| compound | symmetry | case | functional | remark | result |
|---|---|---|---|---|---|
| Al2CuTi | R-3m, #166 | (11-20) slab, 7.1 Å film | r2SCAN meta-GGA | - | DOS within ~0.2 eV of EF 0.737 states/eV per atom |
| CdHgZn2Se4 | P1 | Ga substituting for Zn (site 2 of 2), 1 in 8 | DFT-LDA | - | substitution energy E_sub 0.87 eV |
| MnFe4Si7 | I4/mmm, #139 | middle pair | rVV10 | doubtful: it includes the strain energy of another functional's geometry | pair interaction energy E_int (negative values indicate attraction) 0.486 eV |
| Bi2CaO4 | C2/m, #12 | (001) slab, 18.3 Å film | WC | - | ionization energy 5.51 eV |